Within PBE0-D3(BJ)/SMD//B3LYP-D4, the aqueous cleavage of the Si-N bond of Si(OH)F2-NHSiH3 (a cluster model of silicon nitride) by two HF (3 further explicit waters, etchant at 1 mol/L, its parts already together, associative path) (remark: this method missed its lab check; ωB97M-V's Si-N barriers are far below those from measured etch rates) is found to have a ΔG‡ at 25 °C (maximum rise in G from the reactants or any prior minimum) of 40.9 kJ/mol and a log10 of the reaction rate per bond in 1/s from the Eyring equation at 25 °C with the preassociated etchant complex at 1 M of 5.6.

Within ωB97M-V/SMD//B3LYP-D4, Si-O scission by H3PO4(aq) in SiF3-OTi(OH)3 (Ti silicate cluster) (3 further explicit waters, etchant at 1 mol/L, associative path) (remark: this method missed its lab check; the vibrations don't confirm a saddle; the metal has fewer neighbors than in many solids, so may react far more easily than its film; the metal may hold too few waters; forms with a further bridge, which can be much lower, were left out) is found to have a ΔG‡ at 25 °C (maximum rise in G from the reactants or any prior minimum) of 47.5 kJ/mol and a log10 of the per-bond transition state theory rate in s⁻¹ at 25 °C in 1 M etchant of 4.5.